{"formula": "MgRuO4", "sg": "I4_1md", "xc": "r²SCAN", "volume per atom [Å^3/atom]": 10.7}